Simulation summary

Compound & Space group & Case & Method & Density of states within about 0.2 eV of the Fermi level [states/eV per atom] & Spin polarisation near the Fermi level [%] & Largest spin moment on one atom [μB] \\
\hline
Pt3 Ti2 Zn1(100) & No. 12 & 12.3 Å slab & PBEsol & 0.764 & -2.89 & 0.339 \\